Simulation summary

When In3GaPAs3 (P3m1) is calculated with r2SCAN, the calculated smallest direct gap is 0.197 eV.
We ran DD-RSH-CAM on Nb2MoO8 (Cmm2) and found that its calculated smallest direct gap is 3.627 eV.
We ran HSE06 on MgCo2O4 (Fd-3m) and found that its calculated smallest direct gap is 4.178 eV.
We ran GW (G₀W₀@HSE06) on Y6MoO12 (R-3) and found that its calculated smallest direct gap is 4.651 eV.
When AuRhS2 (P2/c) (at the lattice parameters of AuCoS2) is calculated with HSE06, the calculated smallest direct gap is 0.464 eV.
We ran optB88-vdW on FeC6Sn2N6 (P-3) and found that its calculated smallest direct gap is 3.476 eV.
When AgHg2GaTe4 (I-42m) is calculated with HSE06, the calculated smallest direct gap is 0.551 eV and the hole mass (harmonic mean over directions) is 0.152 m_e.
We ran HSE06 on ordered Sn1.5Si1.5N4 (C2) (+0.5% uniaxial strain parallel to [001]) and found that its calculated smallest direct gap is 2.950 eV, its energy relative to the unstrained cell is 0.159 meV/atom and its uniaxial stress, positive in tension is 0.880 GPa.
When ordered SbGaS0.5Se2.5 (Cm) (+1.5% uniaxial strain parallel to [001]) is calculated with ωB97X, the calculated smallest direct gap is 5.562 eV.
We ran PBEsol on GaAl5As6 (Pmm2) (at a pressure of 2 GPa) and found that its calculated smallest direct gap is 1.270 eV.
When SrNiSO6 (P312) (+1% biaxial strain in (0001), no Poisson relaxation) is calculated with HSE06, the calculated smallest direct gap is 3.014 eV, the energy relative to the unstrained cell is 2.464 meV/atom and the mean in-plane stress, positive in tension is 3.881 GPa.
When CaPbSn2O6 (Pmm2) is calculated with HSE06@PBE, the calculated smallest direct gap is 4.016 eV.
We ran HSE06+D3(BJ) on C16H10HgN4O2 (P-1) (at a pressure of 4.5 GPa) and found that its calculated smallest direct gap is 2.189 eV.
When GaAl2B2P5 (R3m) (on the lattice of GaAl2B2As5) is calculated with evGW0@r2SCAN, the calculated smallest direct gap is 1.708 eV and the median energy of the optical transitions is 5.630 eV.
We ran HSE06 on Ba2SrCu3As3 (R32) (+1% uniaxial strain parallel to [11-20]) (remark: doubtful) and found that its calculated smallest direct gap is 0.620 eV.
We ran HSE06 on Cs2NbO3F (I4mm) (on the lattice of Rb2NbO3F) and found that its calculated smallest direct gap is 3.931 eV and its hole mass (harmonic mean over directions) is 1.565 m_e.
We ran r2SCAN on SbIn3S4Te2 (Cm) (-0.8% uniaxial strain parallel to [001]) and found that its calculated smallest direct gap is 1.800 eV.
When CsLaTi2O6 (P4/mmm) is calculated with rSCAN, the calculated smallest direct gap is 2.099 eV.
We ran HSEsol on Rb2BaSiSe4 (I-42m) and found that its calculated smallest direct gap is 3.190 eV.
When GeIBr (C2/m) is calculated with DD-PBE0, the calculated smallest direct gap is 2.836 eV.
We ran rVV10 on C8H8Fe2N8O4S2 (P-1) (remark: doubtful: a label or description may not fit the structure that was computed) and found that its calculated smallest direct gap is 0.978 eV.
We ran HSE06+D3(BJ) on C2H6Ca (P2_1/c) and found that its calculated smallest direct gap is 4.565 eV.
We ran rev-vdW-DF2 on ZrSn2S4Se2 (C2/m) and found that its calculated smallest direct gap is 0.415 eV.
When CaMn2O8 (P-3m1) is calculated with HLE17, the calculated smallest direct gap is 1.712 eV.